Simulation summary

At the GFN1-xTB (tight binding) level, Mo3TeS2Se3 (Cm) (remark: doubtful: it relaxed to a cell whose proportions differ from the given one's by over 8%) shows a mean electron mass of 0.92 m_e. According to r2SCAN+SOC, LiSrSb (P4/nmm, No. 129) (remark: doubtful) has a mean electron mass of 0.54 m_e. According to DFT-r2SCAN, Ba₂SrAl₂As₄ (C2/m, No. 12) has a mean electron mass of 0.32 m_e. At the DFT-r2SCAN level, RbY₂TlSe₄ (P6̄m2, No. 187) shows a mean electron mass of 0.72 m_e.